Computed values

compound; space group; system; theory; result
cubic Cr₄GeS₈; F4̄3m, cubic; (100) facet, terminated by 2 S, with 2 S and 2 Cr beneath; r2SCAN; on-site magnetic moment μ of the outermost Cr atoms 2.53 μB
triclinic Mn₂Al₁₃; P1̄, triclinic; (010) facet, Al-terminated, with MnAl₂ beneath; r2SCAN; on-site magnetic moment μ of the outermost Mn atoms 2.91 μB
orthorhombic Ag₂CrTe₄; Imma, orthorhombic; (010) facet, terminated by half a plane of Ag, with Te beneath; r2SCAN+rVV10; on-site magnetic moment μ of the outermost Cr atoms 3.09 μB
monoclinic Sr₂YOsO₆; P2₁/c, monoclinic; (101̄) facet, O-terminated, with O and O beneath; r2SCAN; on-site magnetic moment μ of the outermost Os atoms 1.15 μB
monoclinic Cr₅Se₈; C2/m, monoclinic; (111̄) facet, Se-terminated, with Se, Cr, Cr and 2 Se beneath; r2SCAN; on-site magnetic moment μ of the outermost Cr atoms 2.83 μB
CaFe2O4; Pnma; (100) surface, ending in Ca over O; r2SCAN+U; on-site magnetic moment μ of the outermost Fe atoms 3.86 μB
tetragonal MgFeAlO₄; P4₁22, tetragonal; (001) facet, terminated by half a plane of Mg, with O beneath; r2SCAN+U; on-site magnetic moment μ of the outermost Fe atoms 3.87 μB
rock-salt nickelous oxide; -; (110) facet, NiO-terminated, with NiO beneath; r2SCAN+U; on-site magnetic moment μ of the outermost Ni atoms 1.59 μB
hexagonal Y₆RhSb₂; P6̄2m, hexagonal; (101̄0) facet, Y-terminated, with Sb beneath; r2SCAN+rVV10; on-site magnetic moment μ of the outermost Y atoms 0.03 μB
C15 HfCo₂; Fd3̄m, cubic; (100) facet, terminated by half a plane of Hf, with 2 Co beneath; r2SCAN; on-site magnetic moment μ of the outermost Co atoms 1.54 μB
YbVO4; I41/amd; (100) surface, ending in O over YbVO2; r2SCAN; on-site magnetic moment μ of the outermost Yb atoms 0.94 μB
tetragonal EuCu₄Al₈; I4/mmm, tetragonal; (110) facet, terminated by half a plane of EuCu₂, with 2 Al beneath; r2SCAN; on-site magnetic moment μ of the outermost Eu atoms 6.89 μB
hexagonal rubidium nickel tribromide; P6₃/mmc, hexagonal; (112̄0) facet, terminated by half a plane of RbNiBr, with Br beneath; r2SCAN+U+rVV10; on-site magnetic moment μ of the outermost Ni atoms 1.62 μB
tetragonal CePd₂As₂; I4/mmm, tetragonal; (103) facet, Pd-terminated, with As beneath; r2SCAN; on-site magnetic moment μ of the outermost Ce atoms 0.96 μB
cubic EuRh₂; Fd3̄m, cubic; (100) facet, terminated by half a plane of Eu, with 2 Rh beneath; r2SCAN; "on-site magnetic moment μ of the outermost Eu atoms 6.86 μB; on-site magnetic moment μ of the outermost Rh atoms 0.45 μB"
monoclinic RbCrV₂O₇; P2/c, monoclinic; (210) facet, terminated by 2 O, with O beneath; r2SCAN+U; on-site magnetic moment μ of the outermost Cr atoms 2.32 μB
hexagonal YMn₆Ge₆; P6/mmm, hexagonal; (101̄1) facet, terminated by half a plane of Y, with Ge beneath; r2SCAN; on-site magnetic moment μ of the outermost Mn atoms 3.60 μB
β-TiFeH; Pmma, orthorhombic; (100) facet, terminated by half a plane of H, with TiFe beneath; r2SCAN; "on-site magnetic moment μ of the outermost Ti atoms 0.74 μB; on-site magnetic moment μ of the outermost Fe atoms 2.20 μB"
AlVO3; P-1; (001) surface, ending in V over 3 O; r2SCAN+U; on-site magnetic moment μ of the outermost V atoms 1.30 μB
rhombohedral CrWF₆; R3̄, rhombohedral; (112̄0) facet, F-terminated, with F and F beneath; r2SCAN+U; "on-site magnetic moment μ of the outermost Cr atoms 3.04 μB; on-site magnetic moment μ of the outermost W atoms 0.83 μB"
monoclinic Sc₂CoSi₂; C2/m, monoclinic; (001) facet, Sc-terminated, with Si beneath; r2SCAN; on-site magnetic moment μ of the outermost Co atoms 0.80 μB
monoclinic MnTe₂S₆; C2/m, monoclinic; (201̄) facet, terminated by 2 S, with S beneath; r2SCAN+rVV10; on-site magnetic moment μ of the outermost Mn atoms 2.92 μB
CuCrZrS4; Imma; (110) surface, ending in half a plane of Cu over S; r2SCAN; on-site magnetic moment μ of the outermost Cr atoms 2.67 μB
BaMn2Ge2; I4/mmm; (001) surface, ending in half a plane of Ba over Ge; r2SCAN; on-site magnetic moment μ of the outermost Mn atoms 3.83 μB
rhombohedral CoSnF₆; R3̄, rhombohedral; (101̄4) facet, terminated by half a plane of F, with half a plane of F and CoSnF₂ beneath; r2SCAN+U; on-site magnetic moment μ of the outermost Co atoms 2.56 μB
orthorhombic ZrMnGe; Pnma, orthorhombic; (100) facet, Zr-terminated, with Mn beneath; r2SCAN; on-site magnetic moment μ of the outermost Mn atoms 3.81 μB
rhombohedral Ag₆MnF₁₂; R3̄, rhombohedral; (112̄0) facet, AgF-terminated, with AgF and F beneath; r2SCAN; on-site magnetic moment μ of the outermost Mn atoms 2.46 μB
orthorhombic Fe₅Ga₃; Cmmm, orthorhombic; (221) facet, Fe₅Ga₃-terminated, with Fe₅Ga₃ beneath; r2SCAN; on-site magnetic moment μ of the outermost Fe atoms 2.86 μB
UNi4Sn; F-43m; (110) surface, ending in half a plane of Ni over UNi2Sn; r2SCAN; on-site magnetic moment μ of the outermost U atoms 1.93 μB
orthorhombic Eu₂GeB₂O₈; Pbcn, orthorhombic; (001) facet, B-terminated, with half a plane of Ge, 2 O and O beneath; r2SCAN; on-site magnetic moment μ of the outermost Eu atoms 5.96 μB
orthorhombic Gd₃Ir; Pnma, orthorhombic; (100) facet, terminated by 2 Gd, with Ir beneath; r2SCAN; on-site magnetic moment μ of the outermost Gd atoms 7.22 μB
orthorhombic Cr₂B₃; Cmcm, orthorhombic; (131) facet, B-terminated, with CrB₂ beneath; r2SCAN; on-site magnetic moment μ of the outermost Cr atoms 1.42 μB